First-principles data

Task: estimate the optB88-vdW//rev-vdW-DF2 result for chd adsorbed on Ru(0001) precovered with 7.9 CO per nm² (1.02 nm² cell, chd: 1,3-cyclohexadiene) (remark: the same calculation in rev-vdW-DF2 missed its lab check on clean surfaces).
Answer: adsorption energy (negative if bound) -1.39 eV and change in adsorption energy from the clean surface (positive if weaker) 0.90 eV

Q: What does one-shot HSE06 on r²SCAN+rVV10 orbitals and geometries give for a vacuum-separated Hf0.5Zr0.5O2 (-111) slab containing 6 cation layers and constructed from the monoclinic structure (space group P21/c) (Hf and Zr in alternate planes, with 2 H2O taken up on each face, doped with 1 Ti for Hf per 44 Å² cell, dopants in the second cation layer at the face with the higher vacuum level before doping) (remark: not checked against measurements; sensitive to the arrangement of H; the k-mesh can miss a band edge)?
A: The ionisation energy (face with the higher vacuum level before doping) is 7.41 eV, the ionisation energy (face with the lower vacuum level before doping) is 7.20 eV, the electron affinity (face with the higher vacuum level before doping) is 2.33 eV, the electron affinity (face with the lower vacuum level before doping) is 2.11 eV and the computed band gap (counting any surface states) is 5.1 eV.

Task: estimate the r²SCAN ΔSCF on r²SCAN+rVV10 geometries result for a C atom (bonded to H and 2 C, and to Ta of the surface; C-C 1.39 to 1.52 Å, C-surface Ta 2.47 Å) of intact adsorbed Ru(EtCp)2 on TaN(100) (cubic, clean, distorted) (at a coverage of 0.65/nm²) (remark: its lab check passed, but had no case like this; the thin slab distorts; the surface is metastable, as it has a lower form; a lower magnetic state wasn't used; partly dissociated, with a bond stretched by over 18%; the slab is probably too thin, so it may be 0.4 eV off; a bond of the surface opens).
Answer: core-level C 1s binding energy (from the Fermi level, calibrated to one measured line) 283.99 eV

Q: What does optB88-vdW//rev-vdW-DF2 give for SiH3SiH2 on the Ir(111) surface at a hexafluoroacetylacetonate precoverage of 1.9 nm⁻² (1.61 nm² cell, hfac: hexafluoroacetylacetonate) (remark: the same calculation in rev-vdW-DF2 missed its lab check on clean surfaces; an adsorbed state may be short-lived; only a state on top of the layer, and a chemisorbed one may have been missed)?
A: The formation energy (against SiH4(g) and H2(g)) is 1.40 eV.

Q: What does rev-vdW-DF2 give for decomposition of adsorbed SiH(CH3)3 to adsorbed SiH(CH3)2 and adsorbed CH3 on Mo(110) with 8.0 preadsorbed Cl atoms per nm² (supercell area of 1.12 nm²) (remark: this method missed its lab check on clean surfaces' barriers; the barrier may be too high, as the path starts above the reactants' lowest state; the layer rearranges into a higher form than its reference, and a lower one may exist)?
A: The activation barrier from the adsorbed reactant is 2.35 eV, the energy of the transition state relative to the gas-phase reactant is 1.99 eV and the energy of the transition state less that on the clean surface, both relative to the gas is 1.74 eV.

Q: What does DD-PBE0 on HSE06 geometries give for a Ni-on-La substitution (Ni_La) in hexagonal lanthana (P-3m1, #164) (charge -2, spin 1/2, about C1 symmetry, nucleus: La with 7 O at 2.37 to 2.75 Å, 4.63 Å from the atom with the most spin) (remark: hardly checked against measurements for such a metal; the isotropic part lacks core polarization)?
A: The isotropic ¹³⁹La hyperfine coupling a is 13.7 MHz and the axial ¹³⁹La hyperfine coupling b (A∥ = a + 2b) is 2.01 MHz.

Task: estimate the LAK on r²SCAN+rVV10 geometries result for HfS2, P-3m1 phase, with 11.1% of Hf replaced by V (1.7 × 10^21 cm^-3) (neutral dopants periodically arranged in the layered bulk, cell fixed to the undoped r2SCAN+rVV10 one, spin-orbit interaction omitted) (remark: not checked against measurements; the valence band edge is ill-defined).
Answer: computed mean energy of the second-lowest majority-spin V d level in the gap (above the valence band edge) 0.82 eV, computed bottom of the second-lowest majority-spin V d level in the gap (above the valence band edge) 0.73 eV, computed top of the second-lowest majority-spin V d level in the gap (above the valence band edge) 0.85 eV, filling of the second-lowest majority-spin V d level in the gap 0.0 % and share on V of the second-lowest majority-spin V d level in the gap 81 %

Q: What does HSE06 hybrid DFT give for interstitial Ag in Ga7AlAs8 (F-43m) (an ordered alloy) (remark: a lower state may be missing; this method missed its lab check)?
A: The highest stable charge is 1 e and the lowest stable charge is 0.00 e.

Task: estimate the r²SCAN with HSE06 band edges result for P at an interstitial site (P_i) in MgZn3Se4 (P-43m, #215) (ordered alloy, under the most favorable growth conditions for the defect, Δμ_P = 0 eV relative to the elemental phase) (remark: a lower state may be missing; not checked against measurements).
Answer: formation energy with Fermi level at valence band top (charge +2) 1.41 eV, formation energy with Fermi level at valence band top (charge +1) 1.64 eV, formation energy with Fermi level at valence band top (charge 0) 3.10 eV, formation energy with Fermi level at valence band top (charge -1) 4.80 eV and formation energy with Fermi level in mid gap 2.95 eV

Q: What does HSE06-D3(BJ) on r²SCAN+rVV10 geometries give for an antiparallel bilayer of CdI2-type CaCl2 in AbC CbA stacking (sites lettered from the bottom, anions in capitals) (remark: not checked against measurements; sensitive to the layer spacing, which this method didn't relax)?
A: The energy relative to AbC AcB stacking is 91.03 meV per unit cell.

Q: What does LDA on r²SCAN+rVV10 geometries give for a shorted capacitor of polar (Pca21) Hf0.5Zr0.5O2 (001) between W(110) electrodes (8 cation planes thick, ordered alloy, bcc W strained to fit the film, abrupt single-domain model, polarization counted from cubic fluorite, polarized from bottom to top, with one added H atom between cation planes 2 and 3 from the bottom, one per 79 Å², neutral cell) (remark: not checked against measurements)?
A: The formation energy of the added H (relative to H2 at 0 K, uncorrected) is 0.76 eV.

Task: estimate the r2SCAN meta-GGA result for an In atom (bonded to 6 O; 3.35 Å from the defect) at interstitial H (charge -1; as H on metal; nearest metals Zn at 1.9 Å, In at 1.9 Å, In at 2.1 Å, In at 3.1 Å and In at 3.2 Å) in amorphous phase of In-Ga-Zn-O with 3:1:1 cation stoichiometry (remark: not checked against measurements; a learned potential made the glass; usually not the lowest form at this charge; includes a lasting rearrangement of the glass; without the cell's charged background, about 0.2 eV higher per unit of positive charge; with the core hole its sign may differ).
Answer: initial-state In 1s binding-energy shift (relative to its element's mean in the defect-free film) -0.17 eV and initial-state In 1s binding-energy shift (relative to the same atom without the defect) -0.01 eV

Task: estimate the DFT (PBEsol) result for the band of the antisymmetric Si-N stretch of NH2 bonded to two Si (one mode per cell) at the reacting site after the step N-MoCl4* + NH3 → N-MoCl3(NH2)* + HCl (earlier: MoCl5 binds at N-H and loses Cl as HCl; one surface proton had also moved) on NH2/NH-terminated β-Si3N4(0001) (6.0 NH2 nm⁻², 6.0 NH nm⁻²) (1.5 nm² surface cell) (remark: not checked against measurements; the product may have lower forms; less sure, as it couples to atoms that were held).
Answer: infrared intensity (per cell, field normal to the surface) 0.3 km/mol

Task: estimate the optB88-vdW//rev-vdW-DF2 result for CH3OH adsorbed on Mo/Si-terminated tetragonal MoSi2(110) (remark: the same calculation in rev-vdW-DF2 missed its lab check).
Answer: adsorption energy (negative if bound) -0.90 eV and formation energy (against CH4(g), H2O(g) and H2(g)) 0.25 eV

Q: What does r2SCAN meta-GGA give for interstitial F in Mo2C (Pbcn) (another low site, F next to 6 Mo and 5 C, 1.87 Å from the nearest ideal Mo site) (remark: rough, from a coarse k-mesh)?
A: The relaxation volume is 7.8 Å³.

Task: estimate the DD-RSH-CAM result for a K-on-Al substitution (K_Al) in Al8SbAs7 (F-43m, #216) (ordered alloy, 16e site, 4 As neighbours at a mean 2.48 Å).
Answer: transition level above valence band (-1/-2) 1.26 eV and transition level below conduction band (-1/-2) 0.52 eV

Task: estimate the DFT-LDA result for a one-monolayer-thick NbOI2 nanosheet adopting the NbOI2 structure type (-2% strain along the halide-bridged axis only, chain axis clamped, geometry relaxed from a polar starting point) (remark: the same calculation in r2SCAN+rVV10 missed its lab check; it has no polar well).
Answer: polar displacement of the metals along the metal-oxygen chain axis 0.000 Å

Task: estimate the r²SCAN+rVV10 result for polar orthorhombic (Pca21) HfO2 with Sc on 3.12% of the cation sites and H on 1.56% of the anion sites (cell relaxed to zero stress, single Hf31ScO63H SQS, all units switched together through Pbcm, oxygen penetrating the cation planes) (remark: this method missed its lab check; real films switch at far lower fields).
Answer: intrinsic coercive field from the path's steepest slope (forward) 17.1 MV/cm and intrinsic coercive field from the path's steepest slope (backward) 17.1 MV/cm

Task: estimate the HSE06 on r²SCAN geometries result for an O atom (bonded to 2 Ga and 1 Zn; 3.86 Å from the defect) at an O vacancy holding two H (charge +2; as one H on metal and a hydroxyl; the missing O was bonded to 2 Ga and 1 Zn; nearest metals Ga at 1.7 Å, Zn at 2.0 Å, Ga at 2.5 Å, Zn at 2.9 Å and Ga at 3.1 Å) in amorphous Ga-Zn-O with Ga:Zn = 2:1 (remark: such values missed their lab check; a learned potential made the glass; includes a lasting rearrangement of the glass).
Answer: quadrupole coupling C_Q of ¹⁷O 5.50 MHz

Q: What does transition-state theory with Eckart tunneling on ωB97M-V//ωB97X-D3(BJ) give for the gas-phase reaction MoO(OH)3Cl + H2O → MoO(OH)4 + HCl (remark: this method missed its lab check on rates)?
A: The log10 of the rate constant in cm³ molecule⁻¹ s⁻¹ (100 °C, high-pressure limit) is -15.4, the log10 of the rate constant in cm³ molecule⁻¹ s⁻¹ (200 °C, high-pressure limit) is -15.0, the log10 of the rate constant in cm³ molecule⁻¹ s⁻¹ (300 °C, high-pressure limit) is -14.8 and the log10 of the rate constant in cm³ molecule⁻¹ s⁻¹ (400 °C, high-pressure limit) is -14.6.

Q: What does r²SCAN+rVV10//rev-vdW-DF2 give for Al(CH3CH(CH2)CH3)(EtCp) adsorbed on Al/Ru-terminated RuAl(110) (remark: the same calculation in rev-vdW-DF2 missed its lab check; an adsorbate's ring lies on the surface, and has nearly left its metal; some starts fell apart, so it may be short-lived; the slab's lower magnetic state isn't used)?
A: The formation energy (against Al(s), CH4(g) and H2(g)) is 7.42 eV.

Q: What does r²SCAN + one-dimensional multiphonon theory with HSE06 coupling give for the H–vacancy complex (H_i–v_C) in 4H-silicon carbide (P63mc, #186) (C_k site, net magnetic moment 1 μB when the charge is 0 and 0 μB when it is -1) (remark: such values missed their lab check badly, and real capture can be far faster)?
A: The direct multiphonon capture cross-section at 300 K (electron capture at charge 0) is 2.5e-15 cm².

Task: estimate the TASK on r²SCAN geometries result for 1.4×10²¹ cm⁻³ Sn-doped InAlP2 (P-4m2 host, Al-site dopant fraction 12.5%) (ordered alloy phase, periodic dopants in the neutral charge state, undoped r2SCAN lattice vectors, spin-orbit effects omitted) (remark: not checked against measurements; the band edge that is followed isn't the host's outermost in this method).
Answer: computed band gap of the undoped host 2.574 eV

Task: estimate the TASK on r²SCAN+rVV10 geometries result for an MFM capacitor at 0 V (ferroelectric: Pca21 Hf0.5Zr0.5O2 (111), both electrodes: Pt (111)) (6 cation planes thick, ordered alloy, fcc Pt strained to fit the film, abrupt single-domain model, polarization counted from cubic fluorite, with Al in place of all the outermost cations and 1/2 O removed for each outermost cation at its top interface, at the bottom electrode) (remark: the same calculation in r2SCAN+rVV10 missed its lab check; an electrode reconstructed; includes any change in the interface's bonding).
Answer: change in the electron barrier on polarization switching (pointing away from the electrode minus toward it) 0.14 eV

Task: estimate the harmonic transition-state theory on rev-vdW-DF2 result for the reaction SiH2Cl2* → SiHCl2* + H* on Si-terminated Mo3Si(110) precovered with 7.4 Br per nm² (1.35 nm² cell) (remark: this method missed its lab check on clean surfaces' barriers; the saddle has no imaginary mode on a rigid slab; the layer rearranges into a higher form than its reference, and a lower one may exist).
Answer: log10 of the forward rate constant in s⁻¹ (200 °C) 0.6, log10 of the forward rate constant in s⁻¹ (300 °C) 2.4, log10 of the forward rate constant in s⁻¹ (400 °C) 3.8 and log10 of the reaction probability per collision from the gas (300 °C, if the layer doesn't block it) -11.2

Q: What does r2SCAN meta-GGA give for an O atom (bonded to 1 In and 3 Zn; 3.09 Å from the defect) at interstitial H (charge +1; as a hydroxyl; nearest metals Zn at 2.3 Å, In at 2.7 Å, Zn at 2.8 Å, In at 2.9 Å and Zn at 3.0 Å) in amorphous In-Zn-O with In:Zn = 1:2 (remark: such values missed their lab check; a learned potential made the glass; includes a lasting rearrangement of the glass)?
A: The quadrupole coupling C_Q of ¹⁷O is -2.33 MHz and the field-gradient asymmetry η is 0.30.

Task: estimate the LAK on r²SCAN geometries result for an In atom (bonded to 5 O; 2.87 Å from the defect) at an O vacancy (charge 0; the missing O was bonded to 2 In and 2 Zn; nearest metals In at 1.7 Å, Zn at 1.9 Å, Zn at 2.1 Å, In at 2.9 Å and Zn at 3.2 Å) in amorphous In-Zn-O with In:Zn = 1:5 (remark: such values missed their lab check, which had only other elements; a learned potential made the glass; it may ionize in a larger cell).
Answer: quadrupole coupling C_Q of ¹¹⁵In 243 MHz

Q: What does r²SCAN+rVV10 give for the band of the O-H stretch of hydrogen-bonded OH bonded to two Zn (one mode per cell) at the reacting site after the step O-SiH2(NEt2)* + H2O → O-SiH2(OH)* + HNEt2 (earlier: SiH2(NEt2)2 binds at O-H and loses NEt2 as HNEt2) on OH-terminated amorphous InGaZnO4 (6.9 OH nm⁻²) (1.2 nm² surface cell) (remark: such values missed their lab check in r2SCAN+rVV10; one small patch, and a learned potential made the glass; the product may have lower forms; rough for a hydrogen-bonded group)?
A: The anharmonic wavenumber (Morse estimate) is 3448 cm-1.

Q: What does PBEsol (partly with r²SCAN force constants) + T-matrix and Boltzmann transport give for Mg at an interstitial site (Mg_i) in wurtzite aluminum nitride (P63mc, #186) (charge q = 0, n_def = 1×10²⁰ cm⁻³) (remark: the same calculation in r2SCAN missed its lab check)?
A: The mean phonon-defect scattering rate from the force-constant change alone (2 THz) is 1.8 ns⁻¹, the mean phonon-defect scattering rate from the force-constant change alone (3 THz) is 13 ns⁻¹, the mean phonon-defect scattering rate from the force-constant change alone (4 THz) is 130 ns⁻¹, the mean phonon-defect scattering rate from the force-constant change alone (6 THz) is 200 ns⁻¹, the mean phonon-defect scattering rate from the force-constant change alone (8 THz) is 240 ns⁻¹ and the mean phonon-defect scattering rate from the force-constant change alone (12 THz) is 260 ns⁻¹.

Q: What does RPBE on r²SCAN geometries give for Fe on Ta's site in TaB2 (P6/mmm)?
A: The magnetic moment of Fe is 0 μB.

Task: estimate the PBEsol on HSE06 geometries result for the Ta–Ga complex (Ta_Hf–Ga_Hf) in HZO (HfZrO4) (Pc, #7) (polar orthorhombic phase, Hf and Zr in alternate (001) planes, charge -1, spin 1/2, about C1 symmetry, nucleus: O with 1 Ga at 2.06 Å, 2 Zr at 2.16 to 2.29 Å and 1 Ta at 2.25 Å, 2.25 Å from the atom with the most spin).
Answer: isotropic ¹⁷O hyperfine coupling a 0.91 MHz, axial ¹⁷O hyperfine coupling b (A∥ = a + 2b) -3.46 MHz, quadrupole coupling eQVzz/h of ¹⁷O -2.10 MHz and net spin on the atom (in its Voronoi cell) 0.036 electrons

Q: What does HSE06 on r²SCAN geometries give for an O atom (bonded to 1 In and 2 Ga at 1.82 to 2.13 Å) in amorphous In-Ga oxide (In:Ga = 1:5) (defect-free, quenched sample 3) (remark: such values missed their lab check; a learned potential made the glass)?
A: The quadrupole coupling C_Q of ¹⁷O is 5.65 MHz.